Computed values

crystal & system & functional & remark & result \\
\hline
gaseous Y(MeCp)3 & name: tris(methylcyclopentadienyl)yttrium & ωB97X-D3(BJ) & - & ZPE correction 9.182 eV \\
gaseous SiMeI3⁻ & doublet, anion of: triiodo(methyl)silane & ωB97X-D3(BJ) & - & ZPE correction 1.076 eV; lowest harmonic frequency 27 cm^-1; maximum harmonic vibrational wavenumber 3162 cm^-1 \\
gaseous Ru(allyl)(cod)⁺ & singlet, cation of: (allyl)(1,5-cyclooctadiene)ruthenium & ωB97X-D3(BJ) & - & ZPE correction 7.011 eV \\
gaseous Co(MeCp)⁻ & quartet, anion of: (methylcyclopentadienyl)cobalt & ωB97X-D3(BJ) & - & ZPE correction 2.985 eV \\
gaseous P(SH) & name: (sulfanyl)phosphorus & ωB97X-D3(BJ) & a ground state's spin is unsure & ZPE correction 0.248 eV \\
gaseous AlH3(OMe2)⁺ & doublet, cation of: (dimethyl ether)trihydridoaluminium & ωB97X-D3(BJ) & - & ZPE correction 2.750 eV \\
gaseous [(CuI)2]⁻ & doublet, rearranged, anion of: copper monoiodide dimer & ωB97X-D3(BJ) & - & ZPE correction 0.048 eV \\
gaseous TiF3(NH2)⁻ & doublet, anion of: amidotrifluorotitanium & ωB97X-D3(BJ) & - & ZPE correction 0.792 eV; lowest harmonic frequency 34 cm^-1; maximum harmonic vibrational wavenumber 3626 cm^-1 \\
gaseous Ru(MeCp) & name: (methylcyclopentadienyl)ruthenium & ωB97X-D3(BJ) & - & ZPE correction 3.015 eV \\
gaseous TaF4(NHMe) & name: tetrafluoro(methylamido)tantalum & ωB97X-D3(BJ) & - & ZPE correction 1.734 eV \\
gaseous SiFCl2I⁺ & doublet, cation of: dichlorofluoroiodosilane & ωB97X-D3(BJ) & - & ZPE correction 0.211 eV; lowest harmonic frequency 64 cm^-1; maximum harmonic vibrational wavenumber 1003 cm^-1 \\
gaseous Nb(NMe2)2⁻ & triplet, anion of: bis(dimethylamido)niobium & ωB97X-D3(BJ) & - & ZPE correction 4.391 eV \\
gaseous BH(NH2) & name: amidohydridoboron & ωB97X-D3(BJ) & - & ZPE correction 0.998 eV; lowest harmonic frequency 609 cm^-1; maximum harmonic vibrational wavenumber 3676 cm^-1 \\
gaseous WF6(PMe3) & name: hexafluoro(trimethylphosphine)tungsten & ωB97X-D3(BJ) & - & ZPE correction 3.572 eV \\
gaseous BCl(OtBu)⁺ & singlet, cation of: (tert-butoxo)chloroboron & ωB97X-D3(BJ) & - & ZPE correction 3.566 eV \\
gaseous TaF4(NHMe)⁺ & doublet, cation of: tetrafluoro(methylamido)tantalum & ωB97X-D3(BJ) & - & ZPE correction 1.685 eV \\
gaseous CF2I & name: difluoroiodomethyl radical & ωB97X-D3(BJ) & - & ZPE correction 0.257 eV \\
gaseous ZnMeI⁺ & doublet, cation of: iodo(methyl)zinc & ωB97X-D3(BJ) & - & ZPE correction 0.990 eV; lowest harmonic frequency 76 cm^-1; maximum harmonic vibrational wavenumber 3192 cm^-1 \\
gaseous ScI⁺ & doublet, cation of: scandium monoiodide & ωB97X-D3(BJ) & - & ZPE correction 0.021 eV; ω_harm 333 cm^-1 \\
gaseous RhCl(CO) & name: carbonylchlororhodium & ωB97X-D3(BJ) & a ground state's spin is unsure & ZPE correction 0.243 eV; lowest harmonic frequency 63 cm^-1; maximum harmonic vibrational wavenumber 2191 cm^-1 \\
gaseous GeCl2(CO)⁺ & doublet, cation of: carbonyldichlorogermanium & ωB97X-D3(BJ) & - & ZPE correction 0.272 eV; lowest harmonic frequency 70 cm^-1; maximum harmonic vibrational wavenumber 2360 cm^-1 \\
gaseous Ga(O)Me & name: methyloxogallium & ωB97X-D3(BJ) & - & ZPE correction 1.059 eV; lowest harmonic frequency 169 cm^-1; maximum harmonic vibrational wavenumber 3173 cm^-1 \\
gaseous CH3CHF2⁺ & doublet, cation of: 1,1-difluoroethane & ωB97X-D3(BJ) & - & ZPE correction 1.555 eV; lowest harmonic frequency 185 cm^-1; maximum harmonic vibrational wavenumber 3253 cm^-1 \\
gaseous RuOBr3⁻ & singlet, anion of: tribromooxoruthenium & ωB97X-D3(BJ) & - & ZPE correction 0.154 eV; lowest harmonic frequency 58 cm^-1; maximum harmonic vibrational wavenumber 1021 cm^-1 \\
gaseous GeCl(OH)2⁺ & singlet, cation of: chlorodihydroxogermanium & ωB97X-D3(BJ) & - & ZPE correction 0.811 eV; lowest harmonic frequency 175 cm^-1; maximum harmonic vibrational wavenumber 3802 cm^-1 \\
gaseous BF3⁻ & doublet, anion of: boron trifluoride & ωB97X-D3(BJ) & the ion is at best metastable & ZPE correction 0.266 eV \\
gaseous InCl(OH)2 & name: chlorodihydroxoindium & ωB97X-D3(BJ) & - & ZPE correction 0.751 eV; lowest harmonic frequency 100 cm^-1; maximum harmonic vibrational wavenumber 3892 cm^-1 \\
gaseous MoO2(OEt)⁻ & singlet, anion of: ethoxodioxomolybdenum & ωB97X-D3(BJ) & - & ZPE correction 2.058 eV \\
gaseous Y(OMe)⁺ & doublet, cation of: methoxoyttrium & ωB97X-D3(BJ) & - & ZPE correction 1.136 eV; lowest harmonic frequency 165 cm^-1; maximum harmonic vibrational wavenumber 3174 cm^-1 \\
gaseous Mg(vinyl)Cl⁺ & doublet, cation of: chloro(vinyl)magnesium & ωB97X-D3(BJ) & - & ZPE correction 1.093 eV; lowest harmonic frequency 46 cm^-1; maximum harmonic vibrational wavenumber 3173 cm^-1 \\
gaseous Ge(SiH3)4⁺ & doublet, cation of: tetrakis(silyl)germane & ωB97X-D3(BJ) & - & ZPE correction 2.762 eV \\
gaseous GeF2(NH2)2⁺ & doublet, cation of: diaminodifluorogermane & ωB97X-D3(BJ) & - & ZPE correction 1.506 eV \\